crystal & symmetry & case & method & result & observed \\
\hline
monoclinic NiPd₄Pt & C2/m, #12 & - & DFT (r2SCAN) & site-resolved magnetic moment (Ni) 1.27 μB; site-resolved magnetic moment (Pt) 0.35 μB & - \\
monoclinic FePS & P2₁/c, #14 & - & DFT (r2SCAN) & avg. Bader vol. (Fe) 9.2 Å^3; avg. Bader vol. (P) 14.4 Å^3; avg. Bader vol. (S) 15.3 Å^3 & - \\
hexagonal Ca₅Al₅Sn & P6̄m2, #187 & - & DFT (r2SCAN) & Fermi-level DOS projected onto Ca 3d orbitals (per eV per Ca atom) 0.30; Fermi-level DOS projected onto Al 3p orbitals (per eV per Al atom) 0.34; Fermi-level DOS projected onto Sn 5s orbitals (per eV per Sn atom) 0.017; Fermi-level DOS projected onto Sn 5p orbitals (per eV per Sn atom) 0.45 & - \\
tetragonal Rb₂LaReN₄ & I4̄, #82 & - & DFT (r2SCAN) & mn* parallel to the (001) plane 0.60 m_0; effective mass of electrons along the crystallographic c axis 1.1 m_0 & - \\
rhombohedral K₃Nd₃US₈ & R3̄m, #166 & - & r2SCAN+rVV10 & net magnetisation without the 4f contribution 0.00 μB per formula unit & - \\
CoRuIr6 & P4/mmm & 193Ir Mössbauer spectrum & DFT (r2SCAN) & mean isomer shift δ with respect to metallic iridium 0.41 mm/s & - \\
monoclinic Ti₆P₂N & C2/m, #12 & - & DFT (r2SCAN) & single-crystal elastic constant C44 118 GPa; single-crystal elastic constant C55 102 GPa; single-crystal elastic constant C66 120 GPa; single-crystal elastic constant C15 9.7 GPa; single-crystal elastic constant C25 -7.6 GPa; single-crystal elastic constant C35 -0.3 GPa & - \\
orthorhombic Y₃Al₃Si₂ & Cmcm, #63 & - & DFT (r2SCAN) & single-crystal elastic constant C11 149 GPa; single-crystal elastic constant C12 63.1 GPa; single-crystal elastic constant C13 64.1 GPa; single-crystal elastic constant C22 145 GPa; single-crystal elastic constant C23 16.1 GPa; single-crystal elastic constant C33 145 GPa & - \\
triclinic C₂₁H₄₈N₃NaZn & P1, #1 & - & r2SCAN+rVV10 & avg. Bader vol. (Na) 9.7 Å^3; avg. Bader vol. (Zn) 15.4 Å^3; avg. Bader vol. (C) 8.7 Å^3; avg. Bader vol. (N) 11.5 Å^3; avg. Bader vol. (H) 7.3 Å^3 & - \\
PrCr2Si2C & P4/mmm & - & DFT (r2SCAN) & Fermi-level DOS projected onto Pr 5d orbitals (per eV per Pr atom) 0.54; Fermi-level DOS projected onto Cr 3d orbitals (per eV per Cr atom) 0.71; Fermi-level DOS projected onto Si 3p orbitals (per eV per Si atom) 0.15; Fermi-level DOS projected onto C 2p orbitals (per eV per C atom) 0.15 & - \\
tetragonal UOCl₄ & I4/m, #87 & - & r2SCAN with spin–orbit coupling & valence-band spin splitting 0.00 meV; α (VB spin splitting) 0.00 eV Å; conduction band spin-splitting energy 0.00 meV; k-linear conduction-band spin-splitting coefficient 0.00 eV Å & - \\
Ru2Si3 & Pbcn & - & DFT (r2SCAN) & single-crystal elastic constant C44 140 GPa; single-crystal elastic constant C55 106 GPa; single-crystal elastic constant C66 147 GPa & - \\
Sr2PdCu3Ga4 & P-4m2 & - & DFT (r2SCAN) & hyperbolic window width 0.00 eV; mean imaginary part of the interband dielectric function from 800 to 2500 nm 40 & - \\
trigonal RbAgMnBr₆ & P312, #149 & - & r2SCAN+U+rVV10 & average Bader charge of Rb 0.86 e; average Bader charge of Ag 0.73 e; average Bader charge of Mn 1.38 e; average Bader charge of Br -0.50 e & - \\
ZrNiZn11 & C2/m & - & DFT (r2SCAN) & average Bader charge of Zr 1.48 e; average Bader charge of Ni -0.46 e; average Bader charge of Zn -0.09 e & - \\
tetragonal La₂PdAu₃Al₄ & P4̄m2, #115 & - & DFT (r2SCAN) & ρλ product along the least favorable axis 60.7 ×10⁻¹⁶ Ω m² & - \\
rock-salt europium(II) sulfide & - & - & r2SCAN+rVV10 & B/G 1.34; vl 4.31 km/s; shear sound velocity 2.63 km/s; Debye sound velocity vD 2.91 km/s; Debye temperature (ΘD) 297 K; κ_min 0.63 W/mK & Debye temperature = 262 K (cubic) \\
orthorhombic Y₃SeO₇ & C222₁, #20 & - & DFT (r2SCAN) & average volume per atom 13.0 Å^3/atom & - \\
monoclinic CsTi₅Te₈ & C2/m, #12 & - & r2SCAN+rVV10 & NN Ti–Te separation 2.74 Å; NN Cs–Te separation 3.77 Å & - \\
tetragonal ZrCuSi₂ & P4/nmm, #129 & - & DFT (r2SCAN) & unscreened Drude plasma frequency ħω_p 4.28 eV; lowest unscreened intraband plasma energy over electric-field directions 3.39 eV; energy of the lowest-lying plasmon 18.11 eV; solar absorptance at zero transmittance 45 %; visible transmittance T_vis at a film thickness of 10 nm 22 %; hyperbolic window width 0.00 eV & - \\
orthorhombic MnNi₃Rh₄ & Pmma, #51 & - & DFT (r2SCAN) & magnetic polarization J 0.59 T; spin polarization at the Fermi level -43 % & - \\
tetragonal Ce₃Si₆N₁₁ & P4bm, #100 & - & DFT (r2SCAN) & Ce 5d orbital occupancy per atom 1.3; centre of gravity of the occupied Ce 5d states with respect to the top of the valence band -4.54 eV; Ce 4f orbital occupancy per atom 1.2; centre of gravity of the occupied Ce 4f states with respect to the top of the valence band -0.51 eV; Si 3p orbital occupancy per atom 1.1; centre of gravity of the occupied Si 3p states with respect to the top of the valence band -6.79 eV & - \\
triclinic MnTi₅Te₁₀ & P1̄, #2 & - & r2SCAN+rVV10 & single-crystal elastic constant C44 23.7 GPa; single-crystal elastic constant C55 31.2 GPa; single-crystal elastic constant C66 29.0 GPa; single-crystal elastic constant C14 -0.6 GPa; single-crystal elastic constant C15 -2.8 GPa; single-crystal elastic constant C16 4.7 GPa & - \\
orthorhombic Mg₆In₅Sn & Immm, #71 & - & DFT (r2SCAN) & Fermi-level DOS projected onto In 5s orbitals (per eV per In atom) 0.099; Fermi-level DOS projected onto In 5p orbitals (per eV per In atom) 0.42; Fermi-level DOS projected onto Sn 5s orbitals (per eV per Sn atom) 0.079; Fermi-level DOS projected onto Sn 5p orbitals (per eV per Sn atom) 0.44 & - \\